DFT results

HSE predicts that an O vacancy near the interface between monoclinic ZrO<sub>2</sub>(001) and amorphous SiO<sub>2</sub>, ZrO<sub>2</sub> on top (0.8 Å into the monoclinic ZrO2 from interface 2, at a site bonded to 2 Zr) (remark: one site in one model; this method missed its lab check; includes rebonding) has a vertical level above valence band of monoclinic ZrO2 (charge +1 to 0) of 5.32 eV, a relaxation energy after the vertical transition (charge +1 to 0) of 0.94 eV, a vertical level above valence band of monoclinic ZrO2 (charge 0 to +1) of 3.01 eV, a relaxation energy after the vertical transition (charge 0 to +1) of 1.37 eV and a mass-weighted displacement ΔQ between the charge states (+1/0) of 5.2 amu^½ Å.